With DD-RSH-CAM + a hydrogenic model with r2SCAN's band mass, we obtain for an interstitial Na atom in cubic BAs (remark: a lower state may be missing; this method missed its lab check) a transition level above valence band (+1/0) of 1.75 eV and a transition level below conduction band (+1/0) of 0.05 eV.
With DFT-PBEsol, we obtain for LaNi2AsN (space group Cmcm) (r2SCAN structure, axes a < c < b) a ballistic conductance per area (across the (001) plane) of 0.503 ×10¹⁵ S/m², a ballistic conductance per area (across the (100) plane) of 0.544 ×10¹⁵ S/m², a ballistic conductance per area (across the (010) plane) of 0.438 ×10¹⁵ S/m², a ballistic conductance per area (across the (110) plane) of 0.540 ×10¹⁵ S/m², a ballistic conductance per area (across the (101) plane) of 0.535 ×10¹⁵ S/m² and a ballistic conductance per area (across the (011) plane) of 0.510 ×10¹⁵ S/m².
With PBE0-D3(BJ), we obtain for the gas-phase reaction AlH2I → AlH2 + I (remark: not checked against measurements) a bond dissociation enthalpy at 298 K of 344.0 kJ/mol and a reaction entropy at 298 K and 1 bar of 121 J/(mol K).
With DD-RSH-CAM, we obtain for an interstitial W atom in ferroelectric TaLiO<sub>3</sub> (remark: a lower state may be missing; an unsure finite-size correction; the guest may have taken a host atom's site; this method missed its lab check on levels) an emission width at 300 K (hole capture at charge +5) of 0.81 eV.
Calculations on antipolar orthorhombic (Pbca) Hf0.5Zr0.5O2 with Al on 6.25% of the cation sites, Sc on 6.25% of the cation sites and compensating vacancies on 3.12% of the O sites (stress-free, one quasi-random Hf14Zr14Al2Sc2O62 cell) with r2SCAN+rVV10 yield a volume per cation site of 32.83 Å³.
With HSE06 on r2SCAN geometries, we obtain for interstitial Sb in a-SiCN:H with 39 at.% H (Fermi level at the middle of the band gap) (remark: not checked against measurements; the glass is a bond-switching model) a most stable charge state of 0.00 e.
Calculations on an O atom (bonded to 1 In, 1 Ga and 2 Zn; 2.65 Å from the defect) at interstitial H (charge -1; as H on metal; nearest metals Ga at 1.6 Å, Zn at 2.0 Å, Ga at 2.6 Å, Ga at 2.9 Å and Ga at 3.0 Å) in amorphous multicomponent oxide with In, Ga and Zn cations in a mole ratio of 1:3:2 with LAK on r2SCAN geometries (remark: such values missed their lab check; a learned potential made the glass; usually not the lowest form at this charge) yield a quadrupole coupling C_Q of ¹⁷O of -3.04 MHz.
Calculations on a free-standing (111) film of 5 cation layers cut from polar orthorhombic (Pca21) Hf0.5Zr0.5O2 (polar axis c, Hf and Zr in alternate planes, at -1.5% biaxial strain, bare) with PBEsol on r2SCAN+rVV10 geometries (remark: not checked against measurements; includes the effect of the field from its faces' net charge) yield an excess energy per surface area (mean of both faces, relative to the equally strained crystal) of 1.298 J/m² and an energy relative to the bulk monoclinic (P21/c) phase without strain of 427.3 meV per cation.
Calculations on the OH⁺ + V(OH)<sub>2</sub> + 2e⁻ fragmentation channel of gas-phase V(OH)<sub>3</sub> under electron impact with PBE0-D3(BJ)//ωB97X-D3(BJ) (remark: not checked against measurements) yield a thermochemical threshold energy at 0 K of 16.78 eV.
Calculations on Si in place of one W atom 2.2 Å below the W(110) surface with r2SCAN+rVV10 on rescaled rev-vdW-DF2 geometries (remark: the same calculation in rev-vdW-DF2 missed its lab check on pure metals) yield a substitution energy (Si taken from solid Si, W returned to solid W) of 0.68 eV and a segregation energy (from the like site 4.4 Å deep, negative if this site is favored) of 0.15 eV.
With transition-state theory on optB88-vdW//r2SCAN+rVV10 (no better than guessing on published processes), we obtain for the initial uptake of bis(cyclopentadienyl)ruthenium after the inhibitor acetic acid (100 Pa; a layer with a one-molecule gap in each cell wherever it stays, which leaves SiOCH with none) on Ru(0001) (bare) versus SiOCH, represented by methylated amorphous SiO<sub>2</sub> with 2.8 Si–CH<sub>3</sub> and 1.4 OH per nm² (p<sub>precursor</sub> = 10 Pa) (remark: r2SCAN+rVV10 missed its lab check on sticking probabilities; first steps on ideal surfaces, not a film's selectivity; one patch of a glass that a learned potential made; the slab may have a lower form; this approach missed its lab check on selectivity; uptake on Ru(0001) is rough; uptake on SiOCH may be too low) a log10 of the uptake rate on Ru(0001) over that on SiOCH (150 °C) of -13.1, a log10 of the uptake rate on Ru(0001) over that on SiOCH (250 °C) of -11.5 and a log10 of the uptake rate on Ru(0001) over that on SiOCH (350 °C) of -10.2.
With HSE06 on r2SCAN geometries, we obtain for an In atom (bonded to 5 O; 3.93 Å from the defect) at interstitial H (charge -1; as H on metal; nearest metals Zn at 1.6 Å, In at 1.9 Å, Zn at 2.7 Å, Zn at 2.8 Å and Zn at 2.8 Å) in amorphous ternary oxide containing indium and zinc in a mole ratio of 1 to 2 (remark: such values missed their lab check, which had only other elements; a learned potential made the glass; the structure isn't a minimum in HSE06; usually not the lowest form at this charge; the sign means little, as η is near 1) a quadrupole coupling C_Q of ¹¹⁵In of -147 MHz.
Calculations on a C atom (in C4H10Al; bonded to 2 H, C and Al; one of 2 alike) of reacted AlEt3 (split into C4H10Al (on Ge) and C2H5 (on Si)) on Si<sub>0.5</sub>Ge<sub>0.5</sub>(100)-(2×1) with the dangling bond of every dimer atom saturated by one H (at a coverage of 0.82/nm²) with r2SCAN ΔSCF on r2SCAN+rVV10 geometries (remark: not checked against measurements; one random arrangement of the alloy; other products may be lower) yield a core-level C 1s binding-energy shift (relative to C bonded to 2 H, C and Al in gaseous AlEt3) of -0.94 eV, an initial-state part of the C 1s shift (relative to C bonded to 2 H, C and Al in gaseous AlEt3) of 0.53 eV and a final-state (screening) part of the C 1s shift (relative to C bonded to 2 H, C and Al in gaseous AlEt3) of -1.47 eV.
With transition-state theory on ωB97M-V//PBE0-D3(BJ), we obtain for the gas-phase reaction SiH3Et → SiH4 + C2H4 (remark: not checked against measurements) a log10 of the high-pressure rate constant in s⁻¹ (200 °C) of -24.2, a log10 of the high-pressure rate constant in s⁻¹ (300 °C) of -17.7 and a log10 of the high-pressure rate constant in s⁻¹ (400 °C) of -13.2.
With r2SCAN+rVV10, we obtain for tricarbonyl(trimethylenemethane)ruthenium adsorbed on a full inhibitor layer of bis(dimethylamino)dimethylsilane (bound by SiMe2(NMe2)2 + H* → SiC4H12N* + C2H7N; 2.0 per nm²), less one molecule per cell, on β-Si<sub>3</sub>N<sub>4</sub>(0001) with mixed OH/NH termination (6.0 and 6.0 groups per nm², respectively) (surface cell area 1.50 nm²) (remark: the slab has a lower form) a shortest distance from the molecule's Ru to the surface's H of 2.76 Å, a height of the precursor's Ru above the undisturbed layer's top heavy atom of 0.7 Å and a net Bader charge of the adsorbed molecule of 0.02 e.
With r2SCAN+rVV10, we obtain for a full inhibitor layer of isopropanol (bound by iPrOH + OH* → C3H7O* + H2O) on amorphous Al<sub>2</sub>O<sub>3</sub> surface with an OH density of 7.2 nm⁻² (3.6 molecules per nm² in a 1.11 nm² surface cell) (remark: one patch of a glass that a learned potential made; the slab has a lower form) a diameter of the widest opening once the most weakly held molecule is removed of 4.4 Å, a fraction of the surface covered by the molecules' van der Waals spheres of 0.82, a diameter of the widest opening of 1.8 Å and a mean height of the molecules' top atoms above the surface of 2.8 Å.
Calculations on Re at the Σ5 (210)[001] symmetric tilt grain boundary in bcc Mo (substituting for Mo on the boundary plane, one solute atom per 0.89 nm²) with DFT (r2SCAN) (remark: this method missed its lab check) yield a segregation energy from a substitutional site in bulk Mo (negative if bound) of -0.27 eV.
With LAK on r2SCAN geometries, we obtain for an O atom (bonded to 2 Ga and 1 Zn at 1.83 to 1.94 Å) in amorphous InGaZnO4 (defect-free, quenched sample 4) (remark: such values missed their lab check; a learned potential made the glass) a quadrupole coupling C_Q of ¹⁷O of 5.67 MHz.
With transition-state theory on ωB97M-V//PBE0-D3(BJ), we obtain for the gas-phase reaction Mo(OEt)6 + H2O → Mo(OH)(OEt)5 + EtOH (remark: not checked against measurements; the barrier from the reactants' complex may be much higher) a log10 of the rate per molecule in s⁻¹ under 100 Pa of the co-reactant (200 °C) of -5.6, a log10 of the rate per molecule in s⁻¹ under 100 Pa of the co-reactant (300 °C) of -4.3 and a log10 of the rate per molecule in s⁻¹ under 100 Pa of the co-reactant (400 °C) of -3.4.
With DD-r2SCAN, we obtain for a P atom occupying an O lattice site in quartz (SiO<sub>2</sub>) (space group P3<sub>2</sub>21, no. 154) (total spin moment of 1 μB in the +4 charge state and 0 μB in the +3 charge state, with a metastable structure in the +4 charge state) (remark: it has rearranged away from the named sites; one charge is never the lowest (negative U); an unsure charge correction) a transition level above valence band (+4/+3) of 2.37 eV and a transition level below conduction band (+4/+3) of 8.21 eV.
Calculations on rutile TiO2 with 1 Sn for Ti in 8 formula units ((110) film clamped to the lattice of MoO2, space group Cm, the ideal rutile cell's axes a ≤ b) with PBEsol on r2SCAN+rVV10 geometries (remark: not checked against measurements) yield a mean Born effective charge of O along a of -2.63 e, a mean Born effective charge of O along b of -2.63 e and a mean Born effective charge of O along c of -3.42 e.
With rev-vdW-DF2, we obtain for HfCl<sub>4</sub>(ads) on clean Cu(110) (adsorbed without dissociation, 0.93/nm²) a shortest bond from adsorbate Hf to surface Cu of 2.75 Å.
Calculations on VCl4 (space group P21/c) with r2SCAN+rVV10//rev-vdW-DF2 (remark: not checked against measurements; open d shells are described poorly without a U) yield a harmonic enthalpy of formation at 298 K (from solid V and Cl2 gas at 1 bar) of -1.440 eV/atom.
Calculations on the reactant complex of the gas-phase ligand exchange Cu(iPr-amd) + AlH(CH3)2 → CuH + Al(iPr-amd)(CH3)2 (singlet; iPr-amd: N,N'-diisopropylacetamidinate) with PW6B95-D3(BJ)//ωB97X-D3(BJ) (remark: not checked against measurements) yield an enthalpy at 298 K relative to the separated reactants of -236.6 kJ/mol.
Calculations on Ta on Mo's site in Mo2N (space group I41/amd) with optB86b-vdW on r2SCAN geometries (remark: not checked against measurements; the host's order may not be its lowest; the perfect host can distort, which makes this less sure) yield a solution energy (against bulk Ta and bulk Mo) of -1.07 eV.
With a collision-limit estimate on ωB97M-V//PBE0-D3(BJ), we obtain for the gas-phase reaction Mo(iPr)Cl5 → MoCl5 + iPr (remark: not checked against measurements; unsure, as CCSD(T) disagrees; at the collision or kT/h limit) a log10 of an upper bound on the high-pressure rate constant in s⁻¹ (200 °C) of 13.0 and a log10 of an upper bound on the high-pressure rate constant in s⁻¹ (300 °C) of 13.1.
Calculations on an O atom (of a hydroxyl; neighbours In at 2.10 Å (which has 4 O), In at 2.21 Å (6 O); H at 0.983 Å; 0.98 Å from the defect) at interstitial H (charge -1; as a hydroxyl; nearest metals In at 2.6 Å, In at 2.8 Å, In at 2.8 Å, In at 2.9 Å and Ga at 3.0 Å) in amorphous ternary oxide containing indium and gallium in a mole ratio of 3 to 1 with HSE06 ΔSCF on r2SCAN geometries (remark: a learned potential made the glass; the structure isn't a minimum in HSE06; it may ionize in a larger cell; metals trap two of the electrons, and in HSE06 such forms are almost never as stable as charge +1; includes a lasting rearrangement of the glass; without the cell's charged background, about 0.2 eV higher per unit of positive charge) yield a core-level O 1s binding-energy shift (relative to its element's mean in the defect-free film) of 0.35 eV.
With DFT (r2SCAN), we obtain for polar orthorhombic (Pca21) HfO2 with Ce on 12.5% of the cation sites ((001) film at 0% biaxial strain, one quasi-random Hf28Ce4O64 cell, single domain, axis 1 the long one and 3 along the polarization as counted from fluorite) (remark: not checked against measurements) an elastic constant C11 of 351 GPa, an elastic constant C22 of 395 GPa, an elastic constant C33 of 391 GPa, an elastic constant C23 of 137 GPa, an elastic constant C13 of 112 GPa and an elastic constant C12 of 141 GPa.
With LC-ωPBE-D3(BJ)/SMD//B3LYP-D4, we obtain for the aqueous cleavage of the Si-Sb bond of SiH2(OH)-SbH2 (a cluster model of antimony-doped silicon) by HF2⁻ (1 M etchant, 3 more waters treated explicitly, associative channel) (remark: this method missed its lab check; the vibrations don't confirm a saddle) a Gibbs energy barrier at 25 °C (largest rise from the reactants or any minimum reached first) of 49.5 kJ/mol and a log10 of the Eyring rate per bond in s⁻¹ (25 °C, 1 mol/L of etchant) of 4.1.
Calculations on an O vacancy near the interface of monoclinic HfO2(001) on amorphous SiO2 (0.5 Å into the monoclinic HfO2 from interface 2, at a site bonded to 2 Hf + 1 Si, Fermi level at the VBM of monoclinic HfO2, against O2 molecules) with hybrid DFT (HSE06) (remark: one site in one model; not checked against measurements) yield a formation energy (charge 0) of 6.02 eV, a formation energy (charge -1) of 11.21 eV and a formation energy (charge -2) of 16.95 eV.
Calculations on Se_ad on free-standing ML 2H-MoS<sub>2</sub> with hybrid DFT (HSE06) (remark: such sites, shapes and spins missed their lab check) yield a height of the Se atom above the sheet's outer atomic plane (charge 0) of 2.06 Å and a Bader charge of the Se atom (charge 0) of -0.05 e.
Calculations on the gas-phase DI channel e⁻ + ReOCl<sub>3</sub> → 2e⁻ + ReOCl<sub>2</sub>⁺ + Cl with ωB97M-V//ωB97X-D3(BJ) (remark: not checked against measurements; a ground state's spin is unsure) yield a thermochemical threshold energy at 0 K of 12.20 eV.